Simulation summary

a-InGaZnO (In:Ga:Zn = 2:1:3), In atom (bonded to 5 O at 2.09 to 2.19 Å), quenched structure 7, no defects; DFT (r2SCAN) (remark: such values missed their lab check, which had only other elements; a learned potential made the glass); ¹¹⁵In quadrupole coupling C_Q (eQV_zz/h) 147 MHz; η_Q 0.66
a-InGaZnO (In:Ga:Zn = 2:1:2), In atom (bonded to 5 O; 4.00 Å from the defect) at an O vacancy (charge +2; the missing O was bonded to 1 In, 1 Ga and 2 Zn; nearest metals Ga at 2.1 Å, Zn at 2.4 Å, In at 2.6 Å, Zn at 2.8 Å and In at 3.1 Å); DFT (r2SCAN) (remark: such values missed their lab check, which had only other elements; a learned potential made the glass; includes a lasting rearrangement of the glass); ¹¹⁵In quadrupole coupling C_Q (eQV_zz/h) 186 MHz; η_Q 0.65
amorphous In-Ga oxide (In:Ga = 3:1), In atom (bonded to 5 O; 3.99 Å from the defect) at an O vacancy (charge +2; the missing O was bonded to 3 In; nearest metals In at 2.5 Å, In at 2.6 Å, In at 2.9 Å, Ga at 3.1 Å and In at 3.2 Å); HSE06 on r²SCAN geometries (remark: such values missed their lab check, which had only other elements; a learned potential made the glass; includes a lasting rearrangement of the glass); ¹¹⁵In quadrupole coupling C_Q (eQV_zz/h) -346 MHz
amorphous InGaZnO4 of low density (4.75 g/cm³), In atom (bonded to 6 O; 3.69 Å from the defect) at an O vacancy (charge +2; the missing O was bonded to 3 In and 1 Ga; nearest metals In at 2.0 Å, In at 2.2 Å, Ga at 2.4 Å, In at 2.8 Å and Zn at 3.6 Å); HSE06 on r²SCAN geometries (remark: such values missed their lab check, which had only other elements; a learned potential made the glass; includes a lasting rearrangement of the glass); ¹¹⁵In quadrupole coupling C_Q (eQV_zz/h) -257 MHz
a-InGaZnO (In:Ga:Zn = 1:2:1), In atom (bonded to 6 O; 2.78 Å from the defect) at interstitial H (charge -1; as H on metal; nearest metals Ga at 1.6 Å, Zn at 2.1 Å, In at 2.8 Å, Zn at 3.0 Å and Zn at 3.2 Å); LAK on r²SCAN geometries (remark: such values missed their lab check, which had only other elements; a learned potential made the glass; usually not the lowest form at this charge; the sign means little, as η is near 1); ¹¹⁵In quadrupole coupling C_Q (eQV_zz/h) -104 MHz
a-InGaO (In:Ga = 2:1), In atom (bonded to 7 O; 3.99 Å from the defect) at interstitial H (charge -1; as H on metal; nearest metals In at 1.8 Å, In at 1.8 Å, Ga at 3.0 Å, Ga at 3.1 Å and In at 3.3 Å); DFT (r2SCAN) (remark: such values missed their lab check, which had only other elements; a learned potential made the glass; usually not the lowest form at this charge); ¹¹⁵In quadrupole coupling C_Q (eQV_zz/h) -146 MHz; η_Q 0.75
amorphous In-Ga-Zn oxide (In:Ga:Zn = 2:1:1), In atom (with a share of the trapped electrons; neighbours O at 2.08, 2.15 and 2.18 Å; nearest metal In at 2.85 Å; 2.3 Å from the defect) at an O vacancy holding one H (charge -1; as H on metal; the missing O was bonded to 1 In and 2 Ga; nearest metals Ga at 1.9 Å, Ga at 2.0 Å, In at 2.3 Å, In at 3.0 Å and Zn at 3.5 Å); LAK on r²SCAN geometries (remark: such values missed their lab check, which had only other elements; a learned potential made the glass; it may ionize in a larger cell; metals trap two of the electrons, and in HSE06 such forms are almost never as stable as charge +1; the sign means little, as η is near 1); ¹¹⁵In quadrupole coupling C_Q (eQV_zz/h) -169 MHz; η_Q 0.84
a-InZnO (In:Zn = 1:2), In atom (bonded to 4 O at 2.01 to 2.08 Å), quenched structure 5, no defects; DFT (r2SCAN) (remark: such values missed their lab check, which had only other elements; a learned potential made the glass); ¹¹⁵In quadrupole coupling C_Q (eQV_zz/h) 158 MHz; η_Q 0.82
a-InZnO (In:Zn = 1:5), In atom (bonded to 6 O; 3.66 Å from the defect) at interstitial H (charge -1; as a hydroxyl; nearest metals Zn at 2.3 Å, Zn at 2.3 Å, Zn at 2.6 Å, In at 2.6 Å and In at 2.6 Å); LAK on r²SCAN geometries (remark: such values missed their lab check, which had only other elements; a learned potential made the glass; metals trap two of the electrons, and in HSE06 such forms are almost never as stable as charge +1); ¹¹⁵In quadrupole coupling C_Q (eQV_zz/h) -296 MHz
a-InGaO (In:Ga = 1:5), In atom (bonded to 5 O; 3.21 Å from the defect) at an O vacancy with one H 2.2 Å away (charge -1; as H on metal; the missing O was bonded to 3 Ga; the metals nearest to the vacant site are Ga at 1.5 Å, Ga at 1.6 Å, Ga at 2.2 Å, In at 3.2 Å and Ga at 3.4 Å); LAK on r²SCAN geometries (remark: such values missed their lab check, which had only other elements; a learned potential made the glass; metals trap two of the electrons, and in HSE06 such forms are almost never as stable as charge +1; the sign means little, as η is near 1); ¹¹⁵In quadrupole coupling C_Q (eQV_zz/h) -268 MHz
a-InZnO (In:Zn = 5:1), In atom (bonded to 5 O at 2.09 to 2.16 Å) (the lower in coupling of 2 such), quenched structure 4, no defects; DFT (r2SCAN) (remark: such values missed their lab check, which had only other elements; a learned potential made the glass); ¹¹⁵In quadrupole coupling C_Q (eQV_zz/h) -187 MHz; η_Q 0.72
amorphous In-Ga-Zn oxide (In:Ga:Zn = 10:1:1), In atom (bonded to 5 O; 3.73 Å from the defect) at interstitial H (charge +1; as a hydroxyl; nearest metals In at 2.5 Å, In at 2.6 Å, In at 2.6 Å, In at 2.7 Å and In at 3.2 Å); HSE06 on r²SCAN geometries (remark: such values missed their lab check, which had only other elements; a learned potential made the glass); ¹¹⁵In quadrupole coupling C_Q (eQV_zz/h) 250 MHz
a-InGaZnO (In:Ga:Zn = 1:3:6), In atom (bonded to 5 O; to 6 O without the defect; 2.46 Å from the defect) at an O vacancy holding one H (charge +1; as H on metal; the missing O was bonded to 3 In and 1 Zn; nearest metals In at 2.2 Å, In at 2.5 Å, Zn at 2.5 Å, In at 2.5 Å and In at 3.0 Å); DFT (r2SCAN) (remark: such values missed their lab check, which had only other elements; a learned potential made the glass); ¹¹⁵In quadrupole coupling C_Q (eQV_zz/h) -210 MHz; η_Q 0.86
amorphous In-Ga-Zn oxide (In:Ga:Zn = 5:1:6), In atom (neighbours O at 2.05, 2.11, 2.12, 2.22 and 2.26 Å; nearest metal Zn at 3.01 Å; 2.66 Å from the defect) at interstitial H (charge +1; as a hydroxyl; nearest metals Ga at 2.6 Å, In at 2.7 Å, In at 2.8 Å, In at 2.9 Å and Zn at 3.3 Å); HSE06 on r²SCAN geometries (remark: such values missed their lab check, which had only other elements; a learned potential made the glass); ¹¹⁵In quadrupole coupling C_Q (eQV_zz/h) -231 MHz; η_Q 0.58
amorphous In-Ga-Zn oxide (In:Ga:Zn = 1:4:1), In atom (bonded to 5 O at 2.08 to 2.34 Å), defect-free, quenched sample 4; DFT (r2SCAN) (remark: such values missed their lab check, which had only other elements; a learned potential made the glass); ¹¹⁵In quadrupole coupling C_Q (eQV_zz/h) -260 MHz; η_Q 0.74
a-InZnO (In:Zn = 2:1), In atom (bonded to 5 O; 3.21 Å from the defect) at an O vacancy holding two H (charge +2; as one H on metal and a hydroxyl; the missing O was bonded to 3 In and 1 Zn; nearest metals In at 2.1 Å, In at 2.1 Å, In at 2.6 Å, Zn at 2.9 Å and In at 3.2 Å); LAK on r²SCAN geometries (remark: such values missed their lab check, which had only other elements; a learned potential made the glass); ¹¹⁵In quadrupole coupling C_Q (eQV_zz/h) 224 MHz